porous organosilicate glass (SiCOH) with a CH3:Si ratio of 2:3 (Si₂₇C₁₈O₄₅H₅₄ model), one HF molecule, at one cell's lowest site, centred 2.67 Å from the nearest atom of the undisturbed glass, closest contact H to O 1.63 Å by r²SCAN on r²SCAN+rVV10 geometries (remark: not checked against measurements; the glass is a bond-switching model) => gas insertion energy E_ins (w.r.t. the free gas, negative for binding) -0.47 eV
TiB2 [P6/mmm], Ru on Ti's site, rich limits set by the pure elements or spontaneous vacancies, ignoring other compounds by DFT-r2SCAN (remark: not checked against measurements; may not be converged with the cell's size) => dissolution energy of Ru from bulk Ru (Ti-rich) 4.09 eV, dissolution energy of Ru from bulk Ru (B-rich) 0.72 eV
tetragonal CNTi₂ [I4₁/amd], H trapped at a vacancy of Ti, H next to 1 C, including the vacancy's formation, H taken from H2 gas, removed Ti referred to the pure element by r²SCAN+rVV10 on rescaled r²SCAN geometries (remark: not checked against measurements) => E_sol (no ZPE) 5.44 eV, solution energy with zero-point vibrational energy (ZPVE) evaluated at the r2SCAN level 5.55 eV
cubic Au [Fm-3m], O trapped at a vacancy, O next to 3 Au, including the vacancy's formation, O taken from H2O with release of H2 by r²SCAN+rVV10 on rescaled r²SCAN geometries (remark: not checked against measurements) => E_sol (no ZPE) 3.75 eV, solution energy with zero-point vibrational energy (ZPVE) evaluated at the r2SCAN level 3.50 eV